We ran r²SCAN+U on Cu4VCl6F in Cm and found that its formation energy from the elements is -1.0 eV/atom.
When C18H16FNO2 in P2_1 is calculated with r²SCAN+rVV10, the average Bader volume per C atom is 10.7 Å³, the average Bader volume per H atom is 5.6 Å³, the average Bader volume per O atom is 17.6 Å³, the average Bader volume per N atom is 13.2 Å³ and the average Bader volume per F atom is 16.0 Å³.